Computed values

Ni₅ZnSe (space group #123) by r2SCAN -> resistivity times mean free path along worst axis 38.1 ×10⁻¹⁶ Ω m²
SrIn₇Sn₄ (space group #2) by r2SCAN -> resistivity times mean free path along worst axis 28.7 ×10⁻¹⁶ Ω m²
Sr2Ge3Si (space group Fmmm) by r2SCAN -> resistivity times mean free path along worst axis 40.0 ×10⁻¹⁶ Ω m²
Fe₂RhPd₃ (space group #65) by r2SCAN -> resistivity times mean free path along worst axis 14.6 ×10⁻¹⁶ Ω m², spin polarisation of current 64 %